Computed values

Within r2SCAN, Ti-substituted Pca2₁ HfO₂, 12.5% of cation sites ((111)-oriented film at -2% biaxial strain, single Hf₂₈Ti₄O₆₄ special quasirandom structure, lowest unconstrained polarization-switching path found for 32 formula units) (remark: not checked against measurements) is found to have an activation barrier for ferroelectric switching of 22.9 meV per formula unit.
magnesium- and silicon-codoped wurtzite AlN, with 16.7% and 16.7% of cation sites occupied, respectively ((0001)-oriented film at -2% epitaxial strain, biaxial, one Al₃₂Mg₈Si₈N₄₈ special quasirandom structure, uniform switching through the hexagonal layered (h-BN-type) phase) was studied in LDA (remark: not checked against measurements), where its activation barrier for ferroelectric switching equals 554.6 meV per formula unit, its total energy change on polarization reversal with the dopant configuration frozen equals 0.5 meV per formula unit and its Ps = ΔP/2 along the c axis equals 145.8 μC cm⁻².
wurtzite-structure ZnO with 25% of its cation sites occupied by Be ((0001)-oriented film at -3% epitaxial strain, biaxial, one Zn₃₆Be₁₂O₄₈ special quasirandom structure, uniform switching through the hexagonal layered (h-BN-type) phase) was studied in r2SCAN (remark: not checked against measurements), where its activation barrier for ferroelectric switching equals 286.4 meV per formula unit, its total energy change on polarization reversal with the dopant configuration frozen equals -2.3 meV per formula unit and its Ps = ΔP/2 along the c axis equals 103.4 μC cm⁻².
Within LDA, polar orthorhombic (Pca21) HfO2 with La on 6.25% of the cation sites and compensating vacancies on 1.56% of the O sites ((001) film at +3% biaxial strain, one quasi-random Hf30La2O63 cell, uniform polarization reversal with oxygen crossing the cation planes, through Pbcm) (remark: not checked against measurements) is found to have an activation barrier for ferroelectric switching of 150.3 meV per formula unit, a total energy change on polarization reversal with the dopant configuration frozen of 7.1 meV per formula unit and a Ps = ΔP/2 along the c axis of 69.6 μC cm⁻².